Crystal, Symmetry, System, Functional, Result, measured
Ba3Rb2I8, C2/m, -, r²SCAN+rVV10, atomic volume 55.9 Å3/atom, -
arsenopyrite-type FeAsTe, -, -, G0W0@r²SCAN (with r²SCAN's spin-orbit coupling added), "computed smallest direct gap from G0W0 with spin-orbit coupling 1.05 eV; computed ΔEg (direct minus fundamental, SOC-corrected G0W0) 0.07 eV", -
samarium orthoantimonate, P2_1/c, -, DFT-r2SCAN, minimum site-exchange energy of two unlike atoms 2.89 eV, -
Sr3Fe2Se6O18, R-3c, -, r²SCAN+U, elastic shear modulus 28 GPa; Young's modulus 71 GPa, -
Rh3Ge4, Pnma, -, DFT-r2SCAN, atomic volume 15.7 Å3/atom, -
MnZrI6, P-31c, (11-24) surface, r²SCAN+rVV10, surface energy 0.21 J/m2, -
chalcopyrite LISe, I-42d, -, DFT-r2SCAN, formation energy -1.05 eV atom⁻¹, -
Pt7Mn3, C2/m, -, DFT-r2SCAN, atomic volume 15.0 Å3/atom, -
barium monosilicide, Cmcm, -, DFT-r2SCAN, compression modulus 35 GPa, -
Bi2Ca4O, I4/mmm, -, DFT-r2SCAN, formation energy -1.74 eV atom⁻¹, -
VNb4Si3, I4/mcm, -, DFT-r2SCAN, ρ 6.87 g cm⁻³; E_hull (compound itself excluded from the hull) 10 meV atom⁻¹; cohesive energy of the solid 6.26 eV atom⁻¹; total DOS at the Fermi energy 0.41 per eV per atom, -
alpha-germanium(II) sulfide, -, -, optB86b-vdW, magnetization M 0.00 μ_B/atom, -
IrCoTa, P6_3/mmc, -, DFT-r2SCAN, formation energy -0.43 eV atom⁻¹, -
Sn2Sr3O7, Cmc2_1, -, DFT-r2SCAN, ρ 5.96 g cm⁻³; cohesive energy of the solid 5.23 eV atom⁻¹, -
CaO2, C2/c, (10-1) surface, DFT-r2SCAN, ionisation energy 5.24 eV, -
MoF3, R-3c, -, r²SCAN+rVV10, maximum on-site magnetic moment 1.68 μB; magnetic polarization J 0.00 T; energy change from FM to the most stable non-FM ordering -32 meV per magnetic atom, "ordered moment = 3 μB (rhombohedral VF3 type, for Mo, approximate, neutron diffraction)"
Ga2Zn3CdAg2S8, P1, Vac_Ag⁰ defect, DFT-r2SCAN, vacancy-induced change in total magnetic moment 0.00 μB, -
HgAg2GeTeSe3, Cm, -, QSGW with the vertex, Eg (QSGW with vertex corrections) 0.50 eV; lowest direct QP bandgap (QSGW incl. vertex correction) 0.50 eV, -
NbSr2O4 (010) surface, Cmce, -, DFT-r2SCAN, work function Φ 2.26 eV, -
Be16Zn15CdTe32, I-4m2, -, HSEsol, computed Eg 2.40 eV, -
Pr2Cu5Al5, Pmmm, -, DFT-r2SCAN, formation energy -0.36 eV atom⁻¹, -
SnCu4P10, R3m, -, DFT-r2SCAN, computed Eg 0.59 eV, -
BiPd2Ba, Pnma, -, DFT-r2SCAN, magnetization M 0.00 μ_B/atom, -
SrPdCu, Imma, (121) surface, DFT-r2SCAN, work function Φ 2.61 eV, -